{"formula": "InGaZnO4 (amorphous, low density, 5.53 g/cm³)", "case": "O atom (bonded to 2 Ga and 1 Zn at 1.83 to 2.09 Å), defect-free, melt-quenched sample 3", "xc": "r²SCAN with semicore states", "remark": "such values missed their lab check; a learned potential made the glass", "quadrupole coupling C_Q of ¹⁷O [MHz]": 4.02}
{"formula": "cubic palladium (Pd)", "sg": "Fm-3m", "case": "N_i migration, exposed to N2 at 1 bar, extrapolated from infinite dilution, ignoring compound formation", "xc": "RPBE + harmonic transition-state theory on rescaled r²SCAN geometries and vibrations", "remark": "the same calculation in r2SCAN missed its lab check on diffusivities; run without spin, though r2SCAN would give the crystal moments", "log10 of the permeability in atoms/(m s) (100 °C)": -16.2, "log10 of the permeability in atoms/(m s) (400 °C)": -0.9, "log10 of the permeability in atoms/(m s) (800 °C)": 6.3}
{"formula": "diamond cubic Si", "sg": "Fd-3m", "case": "Sn on Si's site next to interstitial H, charge 0, spin 1/2, about C3v symmetry, nucleus: H with 1 Si at 1.56 Å, part of the defect, 4.39 Å from the atom with the most spin", "xc": "HSE06", "remark": "this charge is never the stable one; sensitive to the k-mesh; rough, as it's sensitive to the k-mesh", "isotropic ¹H hyperfine coupling a [MHz]": 165, "axial ¹H hyperfine coupling b (A∥ = a + 2b) [MHz]": 0.21}
{"formula": "aqueous conversion of [Ni(CH2N5)(OH)(H2O)4] (octahedral, triplet, ligand bound by 1 ring N) to [Ni(CH2N5)(OH)(H2O)3] (trigonal bipyramidal, triplet, ligand bound by 1 ring N)", "case": "balanced by liquid water; ligand, in any protonation state: 5-aminotetrazolate", "xc": "r²SCAN-D4/SMD//B3LYP-D4 with no outer waters", "remark": "not checked against measurements", "standard Gibbs energy change at 25 °C [kJ/mol]": 16.8}
{"formula": "a-In–Ga–Zn–O with cation ratio In:Ga:Zn = 4:2:3", "case": "O atom (bonded to 1 In and 2 Zn; 3.11 Å from the defect) at interstitial H (charge -1; as H on metal; nearest metals In at 1.9 Å, In at 1.9 Å, Zn at 3.5 Å, Zn at 3.5 Å and In at 3.6 Å)", "xc": "LAK on r²SCAN geometries", "remark": "such values missed their lab check; a learned potential made the glass; usually not the lowest form at this charge; includes a lasting rearrangement of the glass", "quadrupole coupling C_Q of ¹⁷O [MHz]": 5.41}
{"formula": "sublimation Ga2(NMe2)4(Me)2(s) → Ga2(NMe2)4(Me)2(g)", "case": "molecular crystal, P21/c, Z = 4 (primitive cell), ordered model of the disordered structure", "xc": "PBE0-D4//rev-vdW-DF2", "remark": "the same calculation in rev-vdW-DF2 missed its lab check on differences between like compounds", "static sublimation energy (no vibrations) [kJ/mol]": 97.1, "sublimation enthalpy at 298 K [kJ/mol]": 93.6, "D4 dispersion part of the static sublimation energy [kJ/mol]": 109.2}
{"formula": "otherwise H-covered GaN(0001)", "case": "reaction SiH2(g) + NH2* → NH(SiH3)* (insertion in a surface bond) at a surface Ga atom, H on three top atoms in four, a neighbouring Ga bears H, 1.05 nm² cell", "xc": "r²SCAN+rVV10", "remark": "not checked against measurements; a structure isn't fully relaxed; the surface rearranged as it relaxed", "adsorption energy before reaction (negative if bound) [eV]": -4.04, "reaction energy (from the separated reactants to the product) [eV]": -3.41}
{"formula": "OH-terminated α-quartz SiO2(0001) (geminal silanols, 9.7 OH/nm²)", "case": "etch step (*O)2SiF2 + H2O(g) + H2O(g) → (*O)SiF2(OH) + *OH + H2O(g) (H2O breaking the Si-O back bond, with a second H2O as the proton's relay), simulation box with 1.44 nm² in-plane area", "xc": "rev-vdW-DF2//r²SCAN+rVV10", "remark": "r2SCAN+rVV10 missed its lab check on barriers", "activation barrier (from the adsorbed state) [eV]": 1.36, "transition-state energy (relative to the separated reactants) [eV]": 0.19, "reverse barrier (from the adsorbed products) [eV]": 0.70}
{"formula": "CH3C(CH2)OH* → CH3C(CH)OH* + H* on Ir(111)", "xc": "harmonic transition-state theory on rev-vdW-DF2", "remark": "this method missed its lab check on barriers", "log10 of the forward rate constant in s⁻¹ (200 °C)": 8.8, "log10 of the forward rate constant in s⁻¹ (300 °C)": 9.6, "log10 of the forward rate constant in s⁻¹ (400 °C)": 10.2, "log10 of the backward rate constant in s⁻¹ (300 °C, per site at unit coverages)": 7.7, "log10 of the reaction probability per collision from the gas (300 °C)": 0.0}
{"formula": "clean Ru(0001)", "case": "surface Ru atom (bonded to H and 9 Ru; level with the adsorbate-free surface's top heavy atom; one of 2 alike) beside reacted BuSH (split into C4H9S (on Ru) and H (on Ru)), θ = 0.99 nm⁻²", "xc": "PBEsol ΔSCF on r²SCAN+rVV10 geometries", "remark": "its lab check passed, but had no case like this; other products may be lower", "core-level Ru 3d5/2 binding energy (from the Fermi level, calibrated to one measured line) [eV]": 279.68, "core-level Ru 3d5/2 binding-energy shift (relative to the substrate's own line) [eV]": -0.31}
{"formula": "polar orthorhombic (Pca21) ZrO2 with Mg on 3.12% of the cation sites and compensating vacancies on 1.56% of the O sites", "case": "(111) film at 0% biaxial strain, one quasi-random Zr31MgO63 cell, single domain, axis 1 the long one and 3 along the polarization as counted from fluorite", "xc": "r2SCAN", "remark": "not checked against measurements", "elastic constant C11 [GPa]": 331, "elastic constant C22 [GPa]": 373, "elastic constant C33 [GPa]": 376, "elastic constant C23 [GPa]": 123, "elastic constant C13 [GPa]": 97, "elastic constant C12 [GPa]": 125}
{"formula": "bare W(110)", "case": "reaction Ta(NMe2)5 → Ta(NMe2)4* + NMe2* (Ta(NMe2)5 = pentakis(dimethylamido)tantalum), 1.13 nm² cell", "xc": "rev-vdW-DF2//r²SCAN+rVV10", "remark": "r2SCAN+rVV10 missed its lab check on barriers", "transition-state energy (relative to the separated reactants) [eV]": -2.04}
{"formula": "trigonal tantalum heminitride (Ta2N)", "sg": "P-3m1", "xc": "r²SCAN with spin–orbit coupling", "remark": "not checked against measurements", "product ρλ of resistivity and mean free path (constant mean free path, along a) [×10⁻¹⁶ Ω m²]": 12.5, "product ρλ of resistivity and mean free path (constant mean free path, along c) [×10⁻¹⁶ Ω m²]": 7.92, "product ρλ of resistivity and mean free path (constant mean free path, averaged over directions) [×10⁻¹⁶ Ω m²]": 10.5}
{"formula": "reaction CBrI(g) + e⁻ → CI⁺(g) + Br⁻(g) + e⁻", "xc": "r²SCAN-D4//ωB97X-D3(BJ)", "remark": "not checked against measurements", "thermochemical threshold energy at 0 K [eV]": 8.19}
{"formula": "the reaction Mo(N(CH3)2)* + H* → Mo* + HN(CH3)2* on Mo(111)", "xc": "RPBE//rev-vdW-DF2", "remark": "a lower minimum lies just before the saddle", "activation barrier from the separately adsorbed reactants [eV]": 1.59}
{"formula": "reaction Pt(CH3)2(CO)2* → Pt(CH3)2(CO)* + CO* on Si-terminated PtSi(011) (axes b < a < c)", "xc": "r²SCAN+rVV10//rev-vdW-DF2", "remark": "this method puts whole depositions too far uphill", "reaction energy (each species adsorbed separately) [eV]": -0.12}
{"formula": "gas-phase dissociation Hdmae⁺ → dmae + H⁺", "case": "parent molecule: 2-dimethylaminoethanol, dmae: 2-dimethylaminoethoxyl radical", "xc": "ωB97M-V//ωB97X-D3(BJ)", "remark": "not checked against measurements", "dissociation energy at 0 K [eV]": 10.26}
{"formula": "free pair of neutral helium and lead atoms", "case": "lowest electronic state found, head-on collision, vs. center-of-mass energy", "xc": "scalar-relativistic CCSD(T)", "remark": "not checked against measurements", "distance of closest approach (at 300 eV) [Å]": 0.4949, "distance of closest approach (at 1000 eV) [Å]": 0.313, "distance of closest approach (at 3000 eV) [Å]": 0.1893}
{"formula": "c-diindium trioxide", "case": "Al_In, charge +1, spin 1/2, on the In site with 6 O at a mean 2.19 Å, about C2 symmetry, nucleus: In with 6 O at 2.12 to 2.34 Å, 2.34 Å from the atom with the most spin, mean of 2 alike", "xc": "HSE06", "remark": "the isotropic part lacks core polarization", "isotropic ¹¹⁵In hyperfine coupling a [MHz]": -35.8, "axial ¹¹⁵In hyperfine coupling b (A∥ = a + 2b) [MHz]": -1.49}
{"formula": "amorphous oxide of In and Ga in the atomic ratio 2:1", "case": "In atom (bonded to 5 O; to 6 O without the defect; 2.17 Å from the defect) at an O vacancy (charge 0; the missing O was bonded to 4 In; nearest metals In at 1.9 Å, In at 2.1 Å, In at 2.2 Å, In at 2.6 Å and In at 3.6 Å)", "xc": "r2SCAN", "remark": "not checked against measurements; a learned potential made the glass; it may ionize in a larger cell; with the core hole its sign may differ", "initial-state In 1s binding-energy shift (relative to its element's mean in the defect-free film) [eV]": 0.23, "initial-state In 1s binding-energy shift (relative to the same atom without the defect) [eV]": 0.44}
{"formula": "Al", "sg": "Fm-3m", "case": "randomly placed interstitial O atoms, 12.0 per 100 lattice sites", "xc": "LDA on PBEsol geometries", "density of states at the Fermi level [states/(eV atom)]": 0.36}
{"formula": "gas-phase reaction PtMe2(PMe3)2 → PtMe2(PMe3) + PMe3", "xc": "ωB97M-V//PBE0-D3(BJ)", "remark": "not checked against measurements", "bond dissociation enthalpy at 298 K [kJ/mol]": 188.6, "Gibbs energy of reaction at 298 K and 1 bar [kJ/mol]": 128, "Gibbs energy of reaction at 500 K and 1 bar [kJ/mol]": 87, "Gibbs energy of reaction at 700 K and 1 bar [kJ/mol]": 48}
{"formula": "the aqueous cleavage of the Si-N bond of Si(NH2)F2-NHSiH3 (a cluster model of silicon nitride) by OH⁻", "case": "3 further explicit waters, etchant at 1 mol/L, an alternative to the lowest path found, associative path", "xc": "r²SCAN-D4/SMD//B3LYP-D4", "remark": "this method missed its lab check; ωB97M-V's Si-N barriers are far below those from measured etch rates", "Gibbs energy barrier at 25 °C (largest rise from the reactants or any minimum reached first) [kJ/mol]": 47.7}
{"formula": "diffusion of the Sc vacancy along the coincidence interface of Al3Sc(111) with N-terminated TiN(111)", "case": "commensurate 1:4 interface supercell, rotated 0°, TiN strained -3.4%/-3.4%", "xc": "RPBE", "remark": "the same calculation in r2SCAN missed its lab check; an idealized interface", "migration barrier (along [10-1]) [eV]": 2.41, "migration barrier (along [-12-1]) [eV]": 2.41, "migration barrier in the easiest direction minus the bulk's [eV]": -0.82, "migration barrier in the easiest direction minus the bulk's, plus the segregation energy [eV]": -1.26}